First-principles data

## Ta<sub>7</sub>Ca<sub>6</sub>N<sub>14</sub> (P6<sub>3</sub>/m, no. 176)
DFT-r2SCAN results
E<sub>p</sub>,mid/E<sub>p</sub>,max of the three principal plasma energies: 1
solar absorptance of a flat surface: 74 %
visible light transmittance of a film 200 nm thick: 8 %
−ε<sub>1</sub>/ε<sub>2</sub> at 555 nm: 0.00
optical reflectance for 555 nm light: 25 %
reflectivity difference ΔR between polarisations at λ = 555 nm: 5 points

## WAl<sub>2</sub>N<sub>3</sub> (P3m1, no. 156)
DFT-r2SCAN results
E<sub>p</sub>,mid/E<sub>p</sub>,max of the three principal plasma energies: 1
solar absorptance of a flat surface: 71 %
visible light transmittance of a film 200 nm thick: 4 %
−ε<sub>1</sub>/ε<sub>2</sub> at 555 nm: 0.00
optical reflectance for 555 nm light: 25 %
reflectivity difference ΔR between polarisations at λ = 555 nm: 3 points

## Sr2C3 (I-43d), wavelength: 633, thickness: 10
DFT-PBEsol results
remark: only rough, in a semimetal
E<sub>p</sub>,mid/E<sub>p</sub>,max of the three principal plasma energies: 1

## Ho3AsSeS (P63mc)
r2SCAN+rVV10 results
E<sub>p</sub>,mid/E<sub>p</sub>,max of the three principal plasma energies: 1
solar absorptance of a flat surface: 47 %
visible light transmittance of a film 10 nm thick: 73 %
−ε<sub>1</sub>/ε<sub>2</sub> at 633 nm: 0.99
optical reflectance for 633 nm light: 56 %
reflectivity difference ΔR between polarisations at λ = 633 nm: 12 points

## Ir<sub>3</sub>ScB (Pm-3m, no. 221)
DFT-r2SCAN results
E<sub>p</sub>,mid/E<sub>p</sub>,max of the three principal plasma energies: 1
solar absorptance of a flat surface: 51 %
visible light transmittance of a film 10 nm thick: 24 %
−ε<sub>1</sub>/ε<sub>2</sub> at 633 nm: 0.00
optical reflectance for 633 nm light: 41 %
reflectivity difference ΔR between polarisations at λ = 633 nm: 0 points

## GaLi<sub>2</sub> (Cmcm, no. 63)
DFT-r2SCAN results
E<sub>p</sub>,mid/E<sub>p</sub>,max of the three principal plasma energies: 0.70
solar absorptance of a flat surface: 48 %
visible light transmittance of a film 10 nm thick: 20 %
−ε<sub>1</sub>/ε<sub>2</sub> at 300 nm: 0.87
optical reflectance for 300 nm light: 62 %
reflectivity difference ΔR between polarisations at λ = 300 nm: 23 points

## SbTe (P-3m1, no. 164)
r2SCAN+rVV10 results
remark: only rough, in a semimetal
E<sub>p</sub>,mid/E<sub>p</sub>,max of the three principal plasma energies: 1

## InTi<sub>2</sub>N (P6<sub>3</sub>/mmc, no. 194)
DFT-r2SCAN results
E<sub>p</sub>,mid/E<sub>p</sub>,max of the three principal plasma energies: 1
solar absorptance of a flat surface: 46 %
visible light transmittance of a film 10 nm thick: 21 %
−ε<sub>1</sub>/ε<sub>2</sub> at 633 nm: 0.00
optical reflectance for 633 nm light: 53 %
reflectivity difference ΔR between polarisations at λ = 633 nm: 6 points

## ThAsS (P4/nmm, no. 129)
r2SCAN+rVV10 results
E<sub>p</sub>,mid/E<sub>p</sub>,max of the three principal plasma energies: 1
solar absorptance of a flat surface: 49 %
visible light transmittance of a film 10 nm thick: 61 %
−ε<sub>1</sub>/ε<sub>2</sub> at 633 nm: 0.00
optical reflectance for 633 nm light: 44 %
reflectivity difference ΔR between polarisations at λ = 633 nm: 19 points

## Sn<sub>2</sub>HgCu<sub>2</sub>Mg (P-4m2, no. 115)
DFT-r2SCAN results
E<sub>p</sub>,mid/E<sub>p</sub>,max of the three principal plasma energies: 1
solar absorptance of a flat surface: 27 %
visible light transmittance of a film 10 nm thick: 18 %
−ε<sub>1</sub>/ε<sub>2</sub> at 633 nm: 0.71
optical reflectance for 633 nm light: 72 %
reflectivity difference ΔR between polarisations at λ = 633 nm: 8 points

## BeB<sub>4</sub> (Im-3m, no. 229)
DFT-r2SCAN results
E<sub>p</sub>,mid/E<sub>p</sub>,max of the three principal plasma energies: 1
solar absorptance of a flat surface: 24 %
visible light transmittance of a film 10 nm thick: 22 %
−ε<sub>1</sub>/ε<sub>2</sub> at 350 nm: 0.24
optical reflectance for 350 nm light: 59 %
reflectivity difference ΔR between polarisations at λ = 350 nm: 0 points

## Hf<sub>4</sub>C<sub>3</sub>Cl<sub>2</sub> (P-3m1, no. 164)
DFT-r2SCAN results
E<sub>p</sub>,mid/E<sub>p</sub>,max of the three principal plasma energies: 1
solar absorptance of a flat surface: 55 %
visible light transmittance of a film 200 nm thick: 0.00 %
−ε<sub>1</sub>/ε<sub>2</sub> at 555 nm: 0.00
optical reflectance for 555 nm light: 25 %
reflectivity difference ΔR between polarisations at λ = 555 nm: 33 points